Computed values

When a surface Al atom (bonded to 3 O, and to C of the adsorbate; 0.3 Å above the adsorbate-free surface's top heavy atom) beside intact adsorbed benzene on clean α-Al₂O₃(0001) (adsorbate coverage of 0.73 per nm²) is calculated with HSE06 ΔSCF on r²SCAN+rVV10 geometries, the core-level Al 2p3/2 binding-energy shift (relative to the substrate's own line) is -0.09 eV.